Computed values

NbO₄Ti (I4̄m2, no. 119) (+2% strain along the [001] axis, no transverse cell relaxation) was studied in DFT-r2SCAN, where its net spin moment equals 0.1 Bohr magnetons per atom.